First-principles data

Crystal & Symmetry & Theory & Separation of the two highest valence bands in the VBM spin channel [eV] \\
\hline
CoF$_6$Hf & R-3m & r2SCAN+U & 0.00 \\
Cl$_9$Fe$_2$Tl$_3$ & P-3m1 & r2SCAN+U+rVV10 & 0.05 \\